Computed values

| crystal | space group | functional | result |
|---|---|---|---|
| MgCdZn | Imma | GGA-PBEsol | density of states within about 0.2 eV of the Fermi level 0.272 states/eV per atom; Drude plasma energy (mean over directions) 6.444 eV; resistivity times mean free path, ρλ (mean over directions) 13.72 10⁻¹⁶ Ω m² |
| Ti3Al2 | R-3m | r²SCAN | density of states within about 0.2 eV of the Fermi level 0.544 states/eV per atom; spin polarisation near the Fermi level -25.18 %; largest spin moment on one atom 0.843 μB |